First-principles data

## Sr2P in Fd-3m
r2SCAN meta-GGA results
energy of formation: -1.04 eV per atom

## TlTaTeO6 in P312
HSE06 hybrid DFT results
energy of formation: -1.68 eV per atom

## NpN in Fm-3m
r2SCAN meta-GGA results
energy of formation: -1.55 eV per atom
lab value: formation enthalpy -305 kJ/mol, or -1.58 eV/atom (298.15 K, assessed value, from vaporisation data near 2000 K, vapour pressure measurements)

## β-yttrium sulfofluoride
r²SCAN+rVV10 results
energy of formation: -3.34 eV per atom

## BaMg2O3 in P-3m1
r2SCAN meta-GGA results
energy of formation: -2.57 eV per atom

## LaIrAs in I41md
r²SCAN+rVV10 results
energy of formation: -1.16 eV per atom

## Mg6Ge2Si in Immm
r2SCAN meta-GGA results
energy of formation: -0.30 eV per atom

## carbonyl sulphide in R3m
HSE06+D3 results
energy of formation: -0.47 eV per atom

## InGaAl2O6 in C2/c
r2SCAN meta-GGA results
energy of formation: -2.54 eV per atom

## Nd3Cu4Sn2Ge2 in Immm
r2SCAN meta-GGA results
energy of formation: -0.65 eV per atom

## TlSmTe2 in R-3m
r²SCANh results
energy of formation: -1.34 eV per atom

## Bi4GeTe7 in P-3m1
HSE06+D3 results
energy of formation: -0.23 eV per atom
lab value: formation enthalpy -191 kJ/mol

## cubic perovskite potassium vanadium trifluoride
r2SCAN meta-GGA results
energy of formation: -3.12 eV per atom

## ordered InAs0.875P0.125 in F-43m
r²SCAN+rVV10 results
energy of formation: -0.36 eV per atom

## LuZrGe4 in Amm2
r2SCAN meta-GGA results
energy of formation: -0.62 eV per atom

## K2Pb2Ti2O7 in P-3
r2SCAN meta-GGA results
energy of formation: -2.40 eV per atom